First-principles data

[r²SCAN with spin-orbit coupling in second variation] LiNbO3-type FeInO3: magnetocrystalline anisotropy constant K (r2SCAN) = -0.20 MJ/m³, magnetocrystalline anisotropy energy per magnetic atom (r2SCAN) = -0.071 meV, orbital magnetic moment of the most magnetic atom (r2SCAN) = 0.014 μB